Computed values

Ca2IrAl in R3m | r2SCAN+rVV10 | absorption of a small sphere in water (400 to 700 nm): 23 μm²/μm³ | absorption of a small sphere in water (700 to 1350 nm): 14 μm²/μm³
TiV₂C in Cmcm | DFT (r2SCAN) | absorption of a small sphere in water (400 to 700 nm): 10 μm²/μm³ | absorption of a small sphere in water (700 to 1350 nm): 4.3 μm²/μm³
La2PtAl3 in R-3m | DFT (r2SCAN) | absorption of a small sphere in water (400 to 700 nm): 16 μm²/μm³ | absorption of a small sphere in water (700 to 1350 nm): 4.1 μm²/μm³
ScMgZr in P4/nmm | DFT (r2SCAN) | absorption of a small sphere in water (400 to 700 nm): 17 μm²/μm³ | absorption of a small sphere in water (700 to 1350 nm): 4.3 μm²/μm³
Ta4AlC3 in P63/mmc | DFT (r2SCAN) | absorption of a small sphere in water (400 to 700 nm): 10 μm²/μm³ | absorption of a small sphere in water (700 to 1350 nm): 3.7 μm²/μm³
TaNb₅Mo₆ in Immm | DFT (r2SCAN) | absorption of a small sphere in water (400 to 700 nm): 12 μm²/μm³ | absorption of a small sphere in water (700 to 1350 nm): 3.8 μm²/μm³
Sr₂Rh₂CuGe₃ in Amm2 | DFT (r2SCAN) | absorption of a small sphere in water (400 to 700 nm): 21 μm²/μm³ | absorption of a small sphere in water (700 to 1350 nm): 5.5 μm²/μm³
CaMgIn4 in Immm | DFT (r2SCAN) | absorption of a small sphere in water (400 to 700 nm): 9.1 μm²/μm³ | absorption of a small sphere in water (700 to 1350 nm): 3.6 μm²/μm³
Pa3Hg in P4/mmm | DFT (r2SCAN) | absorption of a small sphere in water (400 to 700 nm): 10 μm²/μm³ | absorption of a small sphere in water (700 to 1350 nm): 2.9 μm²/μm³
La₂Co₂Br in P6̄m2 | DFT (r2SCAN) | absorption of a small sphere in water (400 to 700 nm): 15 μm²/μm³ | absorption of a small sphere in water (700 to 1350 nm): 6.6 μm²/μm³
MoPt6In in P4/mmm | DFT (r2SCAN) | absorption of a small sphere in water (400 to 700 nm): 8.7 μm²/μm³ | absorption of a small sphere in water (700 to 1350 nm): 2.8 μm²/μm³
Ti₁₀GaSb₆ in P3̄1m | DFT (r2SCAN) | absorption of a small sphere in water (400 to 700 nm): 17 μm²/μm³ | absorption of a small sphere in water (700 to 1350 nm): 5.6 μm²/μm³